With r2SCAN, we obtain for α-Ta2C in P-3m1 a r2SCAN plasma frequency of 3.85 eV, a r2SCAN square-wire resistivity ρ (w = 8 nm, T = 300 K) of 38.4 uOhm cm, an electrical resistivity due to phonon scattering at 77 K, calculated with Ziman's formula and the r2SCAN functional of 1.83 uOhm cm, a Drude mean free time of electrons at 300 K from the r2SCAN functional of 23.8 fs, a r2SCAN relative temperature coefficient of the electron-phonon resistivity, d(ln ρ)/dT, at 300 K of 0.408 % per K and a resistivity ratio of the least conductive to the most conductive direction at the r2SCAN level of 1.26.

Calculations on the manganese silicide Mn3Si in I4/mmm with r2SCAN yield a shear modulus of elasticity of 101 GPa and a Young's modulus of 247 GPa.

With r2SCAN's bands fitted to HSE06's (with spin-orbit coupling), we obtain for ordered In0.125Ga0.875As in F-43m an electronic band gap used (HSE06 hybrid functional, spin-orbit effects included) of 1.00 eV.

Calculations on intermetallic Fe3Co4Ga in R-3m with r2SCAN yield a density of 8.59 g/cm^3, a formation energy ΔE_cp relative to the most competing phases of -3 meV per atom, a cohesive energy E_c of 4.70 eV atom⁻¹ and an electronic density of states at the Fermi level N(E_F) of 0.15 per eV per atom.